Simulation summary

| Crystal | Method | RPA surface energy [J m⁻²] |
|---|---|---|
| calcium oxide | RPA on RPBE's orbitals, for r2SCAN's lowest face | 0.85 |